Ta4V2C3S3 [C2/c] | r²SCAN | theoretical band gap 0.00 eV
Ge3As2Se6 [R-3m] | GW (G0W0 from r²SCAN) | theoretical band gap 0.51 eV